Simulation summary

1. Ba4Ag8SnBiAs6 (space group No. 121): PBEsol E_mix (ref. Ba2Ag4BiAs3 and Ba2Ag4SnAs3, both P-4m2) 1.210 meV per atom